Computed values

Compound, Symmetry, System, Functional, Remark, Result
orthorhombic Mg5Rb2As4, Cmcm, "Ge_{As}, frac. coords [0, 0.27, 0.1], Wyckoff symbol 8f", r2SCAN+rVV10 with HSE06 band edges, -, transition level above valence band (+1/0) 0.31 eV; transition level below conduction band (+1/0) 1.79 eV; transition level above valence band (0/-1) 0.84 eV; transition level below conduction band (0/-1) 1.27 eV
cubic V3Te (111) surface, Pm-3n, "outermost layer 3 V, subsurface Te", r2SCAN, -, work function 3.72 eV
monoclinic lanthanum diphosphide (LaP2), Cc, -, r2SCAN, -, nearest neighbours (P–P) 2.18 Å; nearest neighbours (La–P) 2.94 Å
monoclinic discandium trisulfide (Sc2S3), C2/m, "Mg_{Sc}, 2d (0, 0.5, 0.5), growth limit minimizing the defect's ΔH_f", r2SCAN with HSE06 band edges, -, formation energy with Fermi level at valence band top (charge +1) 1.50 eV; formation energy with Fermi level at valence band top (charge 0) 1.40 eV; formation energy with Fermi level at valence band top (charge -1) 1.42 eV
monoclinic silver(I) selenite (Ag2SeO3), P2_1/c, "F_{O}, 4e (0.31, 0.22, 0.81)", r2SCAN with HSE06 band edges, -, unpaired electrons (charge +1) 0.00; unpaired electrons (charge 0) 1; unpaired electrons (charge -1) 0.00
orthorhombic NiVSi (001) surface, Pnma, "outermost layer V, subsurface Si", r2SCAN, -, outer atoms move out from slab middle (V) -0.13 Å
MgMo0.5Cr0.5O4, C2/m, randomly substituted solid solution, r2SCAN, -, mean nearest neighbour distances (Mo–O) 1.77 Å; mean nearest neighbour distances (Cr–O) 1.65 Å
tetragonal ZnHgSe2, I-42d, Se_{Hg}, r2SCAN+rVV10 with HSE06 band edges, further charges may be stable, transition level above valence band (+2/+1) 0.02 eV; transition level below conduction band (+2/+1) 0.98 eV; transition level above valence band (+1/0) 0.29 eV; transition level below conduction band (+1/0) 0.71 eV